1. MnSeS [Pmn2$_{1}$]: DFT-r2SCAN maximum altermagnetic splitting ΔE$_{max}$ 0.38 eV, avg. altermagnetic splitting ΔE$_{avg}$ 0.075 eV, energy of the lowest non-altermagnetic order relative to the lowest altermagnetic order 24.0 meV per magnetic atom
2. LiFePdF$_{6}$ [P$\bar{4}$2$_{1}$m]: r²SCAN+U maximum altermagnetic splitting ΔE$_{max}$ 0.28 eV, avg. altermagnetic splitting ΔE$_{avg}$ 0.072 eV, energy of the lowest non-altermagnetic order relative to the lowest altermagnetic order 6.5 meV per magnetic atom